[BEEF-vdW on rev-vdW-DF2 geometries] bare Cu(111) surface, ordered monolayer of the phosphonic acid C10H6F17O3P (R-PO(OH)2 → RPO3H* + ½ H2, R = 1H,1H,2H,2H-perfluorodecyl), 3.64 molecules per nm², 2 per cell (remark: this kind of calculation missed its lab check; such changes were mostly too negative): change in work function on coating = 0.67 eV
[r2SCAN+rVV10 on rev-vdW-DF2 geometries] bare rutile TiO2(110), ordered monolayer of the thiol C4H10S (R-SH → RS* + H*, R = butyl, H* on a surface anion), 2.61 molecules per nm², 1 per cell (remark: this kind of calculation missed its lab check; sensitive to the slab's thickness; such changes were mostly too negative): change in work function on coating (the step in the vacuum level, with no band bending) = -0.67 eV
[r2SCAN+rVV10 on rev-vdW-DF2 geometries] bare Mo(110) surface, ordered monolayer of the thiol C11H24OS (R-SH → RS* + ½ H2, R = 11-hydroxyundecyl), 4.77 molecules per nm², 1 per cell (remark: this kind of calculation missed its lab check; such changes were mostly too negative): change in work function on coating = -2.84 eV
[BEEF-vdW on rev-vdW-DF2 geometries] bare W(110) surface, ordered monolayer of the sulfonic acid C6H6O3S (R-SO3H → RSO3* + ½ H2, R = phenyl), 3.54 molecules per nm², 1 per cell (remark: this kind of calculation missed its lab check; such changes were mostly too negative): change in work function on coating = -2.98 eV